DFT results

zinc-blende AlN; LDA; Poisson's ratio ν_H in the Hill approximation: 0.240; Vickers hardness predicted by an empirical model: 19.35 GPa; speed of sound (longitudinal, polycrystalline): 10.57 km/s; v_t (polycrystal): 6.187 km/s; elastic-constant Debye temperature T_D: 942.8 K [expt.: AlN (P63mc): Poisson's ratio 0.26, longitudinal speed of sound 10.72 km/s (ceramic, hot pressed, 2 um grains, 1% voids), transverse speed of sound 6.27 km/s (typical polycrystalline ceramic, density 3.23 g/cm3); AlN (wurtzite, P63mc): Vickers hardness 1230 kgf/mm², Debye temperature 950 K (0 K, calorimetric)]
Al₂CoRu in Fm-3m; r²SCAN; Poisson's ratio ν_H in the Hill approximation: 0.244; speed of sound (longitudinal, polycrystalline): 7.255 km/s; v_t (polycrystal): 4.220 km/s; elastic-constant Debye temperature T_D: 603.4 K
LiPd7 in Fm-3m; GGA-PBEsol; Poisson's ratio ν_H in the Hill approximation: 0.350; speed of sound (longitudinal, polycrystalline): 4.825 km/s; v_t (polycrystal): 2.319 km/s; elastic-constant Debye temperature T_D: 320.4 K
cubic O₃SnSr in Pm-3m; GGA-PBEsol; Poisson's ratio ν_H in the Hill approximation: 0.250; speed of sound (longitudinal, polycrystalline): 6.695 km/s; v_t (polycrystal): 3.865 km/s; elastic-constant Debye temperature T_D: 537.5 K